DFT results

With r²SCAN, we obtain for NaLi4NBr2 (space group R-3m) a lowest optical phonon frequency at Γ (imaginary shown as negative) of 71.36 cm-1, a mean high-frequency relative permittivity of 3.558, a long-wavelength index of refraction (isotropic average) of 1.886 and a birefringence (ne − no) of 0.001.

With PET-MAD-S 1.6 (machine-learned potential), we obtain for NiAs-type TiSe ((11-20) in-plane biaxial strain of -1%) a strain energy per atom of 2.389 meV/atom and a mean in-plane normal stress in the tension-positive convention of -2.218 GPa.

Calculations on ordered Sn0.5Ge0.5 (space group P-3m1) with GGA-PBEsol yield an atomic volume of 28.7 Å3/atom.

With HSE12s, we obtain for Zr2AgAl (space group I4/mmm) (at the lattice parameters of Zr2ZnAl) a theoretical bandgap energy of 0.00 eV.

Calculations on AgGa4AlTe8 (space group P-42m) with DFT-LDA yield a G_Hill of 18.70 GPa, an E_Hill of 48.20 GPa, a C11 of 58.09 GPa, a C12 of 35.94 GPa and a C13 of 26.79 GPa.

With MACE-MPA-0 (machine-learned potential), we obtain for Ta6WPt (space group I4/mmm) an atomic volume of 17.5 Å3/atom.

With DFT-LDA, we obtain for Mg3Hf2TiZr3Pd3 (space group Cmm2) an average DOS within approximately ±0.4 eV of the Fermi level of 0.653 states/eV per atom.

With PBEsol0+SOC, we obtain for CaAsH (space group P21/m) (at the lattice parameters of SrAsH) a lowest optical phonon frequency at Γ (imaginary shown as negative) of 72.27 cm-1.

Calculations on Ba2Ag6SnPb (space group Amm2) with r²SCAN yield an atomic volume of 26.5 Å3/atom.

Calculations on YTe2 (space group P4/nmm) with PET-MAD-S 1.6 (machine-learned potential) yield an atomic volume of 29.2 Å3/atom.

With r²SCAN, we obtain for CaY2Ru (space group P4/mmm) a ρph(300 K) in the ab plane of 14.63 μΩ cm, a c-axis ρe-ph at 300 K of 9.944 μΩ cm, an EPC constant λ of 0.120 and a conduction-electron mean free path at 300 K of 18.05 nm.

Calculations on Li3F2Cl (space group P-3m1) with HSE yield an atomic volume of 10.9 Å3/atom.

With r²SCAN, we obtain for GaAl3P2As2 (space group Amm2) (at 4 GPa) a lowest optical phonon frequency at Γ (imaginary shown as negative) of 74.44 cm-1, an orientation-averaged phonon thermal conductivity at 300 K of 47.18 W/m·K and an orientation-averaged phonon thermal conductivity at 300 K for isotopically pure material of 48.11 W/m·K.

Calculations on Pt2SO (space group Fmmm) with GGA-PBEsol yield an E_f of -0.33 eV atom⁻¹.

Calculations on NbNiSi (space group P-62m) with MACE-MPA-0 (machine-learned potential) yield a compression modulus of 210 GPa.

With optB86b-vdW, we obtain for YPt3P (space group P4mm) ((001) in-plane biaxial strain of -3%) a lowest optical phonon frequency at Γ (imaginary shown as negative) of 80.26 cm-1.